{"compound": "Bi4O4TeS", "space_group": "P2/m", "method": "HSE06", "magnetization M [μ_B/atom]": 0.00}
{"compound": "MgCd₂P₂", "space_group": "P-3m1", "method": "r²SCAN+rVV10", "magnetization M [μ_B/atom]": 0.00}